First-principles data

With GGA-PBE, we obtain for SrCuSb (P63/mmc) an atomic volume of 26.5 Å^3/atom.
With r²SCAN+D4, we obtain for RhO(OH) (Pca21) a density of 6.87 g/cm^3 and an energy relative to competing phases of 13 meV per atom.
With r²SCAN+rVV10, we obtain for LuF3 (P63/m) a magnetization M of 0.00 μ_B/atom.
With r²SCAN, we obtain for Li3AlP2 (Ibam) an atomic volume of 16.3 Å^3/atom.
Calculations on KFe2F6 (C2/m) with r²SCAN+rVV10 yield a ΔH_f of -2.69 eV atom⁻¹.
Calculations on LiNi3O6 (C2/m) with r²SCAN+U (remark: the magnetic order is undecided) yield a maximum local magnetic moment of 0.93 μ_B, a magnetisation μ_0M of 0.12 T and a ferromagnetic stabilization energy relative to the lowest competing magnetic order of 0.0 meV per magnetic atom.
With GGA-PBE, we obtain for BeCN2 (I-4m2) a ΔH_f of -0.43 eV atom⁻¹.
Calculations on K2SO4 (P63mc) with GGA-PBE yield a density of 2.28 g/cm^3, an energy relative to competing phases of 28 meV per atom and a crystal binding energy relative to isolated atoms of 4.31 eV atom⁻¹. As measured, K2SO4 (α) has a density of 2.66 g/cm³ (293 K).